First-principles data

* otherwise H-covered Si(001)-2×1 with rebonded SB steps, reaction SiH4(g) → SiH3* + H* (dissociative adsorption) at the two atoms of the upper terrace's last dimer (bare Si and bare Si), 4.73 nm² cell: HSE06-D3(BJ)//r2SCAN+rVV10 with a CCSD(T) cluster correction (remark: r2SCAN+rVV10 missed its lab check on barriers) activation barrier (from the adsorbed state) 0.48 eV, transition-state energy (relative to the separated reactants) 0.20 eV, reverse barrier 2.37 eV, overall barrier (largest rise from any state to a later one) 0.48 eV